{"compound": "Rh2 Ru4 Ta1 W1", "space_group": "P4/mmm", "method": "DFT (LDA)", "formation energy [eV per atom]": -0.23}
{"compound": "WC-type ZrSe", "method": "AM05", "remark": "without LO-TO splitting", "highest-frequency Γ mode without LO–TO splitting [cm-1]": 241}
{"compound": "Au2 Sb2 Sn1", "space_group": "R-3m", "method": "PET-OMat-S (machine-learned potential)", "formation energy [eV per atom]": -0.08}
{"compound": "As1 C2 In1 Ti4", "space_group": "P-6m2", "method": "PET-OMAD-S (machine-learned potential)", "GH [GPa]": 89.09, "Young's modulus (Voigt–Reuss–Hill average) [GPa]": 221.4, "single-crystal elastic constant C11 [GPa]": 248.8, "single-crystal elastic constant C12 [GPa]": 90.02, "single-crystal elastic constant C13 [GPa]": 88.21, "single-crystal elastic constant C33 [GPa]": 259.3}
{"compound": "Cl6 Cu2 Te1", "space_group": "R-3", "method": "rVV10", "K0 [GPa]": 20}
{"compound": "C2 Cr2 Sr1", "space_group": "I4/mmm", "system": "+1% biaxial strain parallel to (001)", "method": "DFT (r2SCAN)", "minimum optical phonon frequency ω_min at the Γ point (imaginary modes negative) [cm-1]": 73.60}
{"compound": "Ce1 Cl6 Cs1 Na2", "space_group": "R3", "method": "DFT (r2SCAN)", "magnetization M [μB per atom]": 0.10}
{"compound": "Pt3Si2", "space_group": "P-3m1", "system": "on the lattice of Ir3Si2", "method": "hybrid DFT (HSE06)", "calculated band gap [eV]": 0.00}
{"compound": "TiZn2Sn", "space_group": "P4/mmm", "method": "PET-OMAD-S (machine-learned potential)", "minimum optical phonon frequency ω_min at the Γ point (imaginary modes negative) [cm-1]": 109.5}
{"compound": "Ag2 Li1 Na1 Se4 Zn2", "space_group": "C222", "method": "optB88-vdW", "electron band mass [m_e]": 0.17}
{"compound": "A15 Ti3Ir", "system": "+2.4% biaxial strain parallel to (001)", "method": "SevenNet-l3i5 (machine-learned potential)", "remark": "without LO-TO splitting", "highest-frequency Γ mode without LO–TO splitting [cm-1]": 363}
{"compound": "Au9 Nb2 V1", "space_group": "P-3m1", "method": "DFT (r2SCAN)", "volume [Å³ per atom]": 17.8}
{"compound": "La2 Se1 Sn1", "space_group": "R-3m", "method": "DFT-PBEsol", "elastic Debye temperature θD [K]": 208.3}
{"compound": "Si1 Ti2", "space_group": "Immm", "system": "at the lattice parameters of Ti2Ga", "method": "DFT-PBEsol", "λep": 0.435, "conduction-electron mean free path at room temperature [nm]": 3.977}
{"compound": "Be2 S4 Se3 Zn5", "space_group": "R3m", "method": "SOGGA", "remark": "doubtful: it includes the strain energy of another functional's geometry", "formation energy [eV per atom]": -0.72}
{"compound": "Cd1 Rb1 Sb1", "space_group": "P6_3/mmc", "system": "at the lattice parameters of CsCdSb", "method": "hybrid DFT (HSE06)", "average nearest-neighbour interatomic distance [Å]": 3.248, "Rb-site bond length averaged over the 12 nearest neighbours [Å]": 4.114}
{"compound": "Cd3 Cl3 Sb1", "space_group": "Pm", "method": "DFT-PBEsol", "formation energy [eV per atom]": -0.67}
{"compound": "B2 Co2 La1", "space_group": "I4/mmm", "system": "pressurized to 6 GPa", "method": "DFT (r2SCAN)", "density of states N(E) averaged over approximately EF ± 0.2 eV [states/eV per atom]": 0.397, "Drude plasma energy ħω_p averaged over directions [eV]": 3.964, "ωp (basal plane) [eV]": 3.641, "ħω_p,c [eV]": 4.542, "directionally averaged resistivity–mean free path product [10⁻¹⁶ Ω m²]": 14.18, "in-plane ρλ product [10⁻¹⁶ Ω m²]": 16.43}
{"compound": "Cu6 In1 Sn1", "space_group": "P-6m2", "system": "at the lattice parameters of Ni6InSn", "method": "DFT (r2SCAN)", "average nearest-neighbour interatomic distance [Å]": 2.533, "Cu-site bond length averaged over the 12 nearest neighbours [Å]": 2.603}
{"compound": "Ag1 Bi1 In2 S2", "space_group": "I-4m2", "method": "PET-MAD-S 1.6 (machine-learned potential)", "single-crystal elastic constant C44 [GPa]": 14.01, "polycrystalline Poisson's ratio ν (Hill average)": 0.378, "polycrystalline longitudinal sound velocity [km/s]": 3.289, "transverse elastic wave velocity in the polycrystal [km/s]": 1.458, "elastic Debye temperature θD [K]": 159.9}
{"compound": "Ge2 Ni2 Pd1 W1", "space_group": "P4mm", "method": "DFT (r2SCAN)", "minimum optical phonon frequency ω_min at the Γ point (imaginary modes negative) [cm-1]": 88.03}
{"compound": "La2 Mg1 O6 Zr1", "space_group": "R-3", "system": "at the lattice parameters of MgLa2TiO6", "method": "hybrid DFT (HSE06)", "average nearest-neighbour interatomic distance [Å]": 2.066, "Zr-site bond length averaged over the 6 nearest neighbours [Å]": 2.035}
{"compound": "N1 W2", "space_group": "P6_3/mmc", "method": "r2SCAN+SOC", "density of states N(E) averaged over approximately EF ± 0.2 eV [states/eV per atom]": 0.524}
{"compound": "As1 Be2 P3 Sn2", "space_group": "C2", "method": "TPSSh", "calculated lowest direct bandgap [eV]": 1.516}